Computed values

| Formula | Symmetry | Case | Theory | Result | expt. |
|---|---|---|---|---|---|
| AlGa2PAs2 | I-4m2, #119 | +3% biaxial strain in the (001) plane, other dimensions held | optB88-vdW | strain energy Es 18.38 meV atom⁻¹; average in-plane stress (σxx + σyy)/2 (tensile > 0) 3.991 GPa | - |
| Mo2S3Se | P3m1 | - | PET-MAD-S 1.6+D3(BJ) (machine-learned potential) | volume per atom 18.5 Å3/atom | - |
| D022 VNi3 | I4/mmm | at 3 GPa | LDA | electronic density of states near the Fermi level (within about 0.2 eV) 0.636 states/eV per atom; average band velocity magnitude at EF 2.838 10⁵ m/s | - |
| Ti2WNiSi4 (titanium tungsten nickel silicide) | Pm, #6 | +1.2% biaxial strain in the (001) plane | PET-OMat-S (machine-learned potential) | strain energy Es 2.352 meV atom⁻¹; average in-plane stress (σxx + σyy)/2 (tensile > 0) 2.129 GPa | - |
| Pd-Au-Sn compound Pd3Au3Sn2 | Pmm2, #25 | at 12 GPa | PET-OMat-S (machine-learned potential) | volume per atom 16.5 Å3/atom | - |
| Mo3WS8 | Imm2 | - | PBE+D3(BJ) | theoretical band gap 0.80 eV | - |
| HfZrTi2O8 (hafnium zirconium titanium oxide) | Cmm2, #35 | - | PBEsol | lowest zone-center optical phonon frequency (negative if imaginary) 41.63 cm-1 | - |
| Ga5NP2As2 | R3m | - | r2SCAN | lattice parameter along the a axis 3.802 Å; lattice parameter c 46.49 Å; mass density 4.918 g/cm³; average nearest-neighbor distance 2.261 Å | - |
| rubidium hexafluoroarsenate(V) | R-3, #148 | - | PBE | electron band mass 0.86 m₀ | - |
| HfMoS4 | Cm | - | r2SCAN+D3(BJ) | mass density 5.709 g/cm³; average nearest-neighbor distance 2.444 Å; lattice parameter along the a axis 12.23 Å; length of lattice vector b 3.313 Å; lattice parameter c 5.865 Å; angle β between the conventional lattice vectors a and c 99.79 degrees | - |
| B1 lanthanum mononitride | - | - | PBEsol | speed of sound (longitudinal, polycrystalline) 5.632 km/s; polycrystalline transverse sound velocity 3.155 km/s; Debye temperature ΘD from the average sound velocity 397.9 K | Debye temperature 300 K (calorimetric) |
| Sc3InN4 (scandium indium nitride) | C2/m, #12 | - | r2SCAN | formation energy from the elements -1.60 eV per atom | - |
| GeSiO4 | I-4, #82 | +2.25% biaxial strain in the (001) plane | HSE06@PBE | theoretical band gap 6.46 eV | - |
| BaAg2TiSe4 (barium silver titanium selenide) | I222, #23 | +2% biaxial strain in the (001) plane | PBEsol | distance from Se to its farthest first-shell neighbor 2.542 Å; strain component in the direction normal to (001) -1.772 % | - |
| Ba-Sr-Bi compound BaSrBi6 | P4/mmm, #123 | - | PET-OMAD-S (machine-learned potential) | single-crystal elastic constant C44 24.52 GPa; Poisson's ratio νH in the Hill approximation 0.318; speed of sound (longitudinal, polycrystalline) 2.709 km/s; polycrystalline transverse sound velocity 1.400 km/s; Debye temperature ΘD from the average sound velocity 147.5 K | - |
| CsRbZrCl6 (cesium rubidium zirconium chloride) | F-43m, #216 | - | SevenNet-0 (machine-learned potential) | lowest zone-center optical phonon frequency (negative if imaginary) 11.44 cm-1 | - |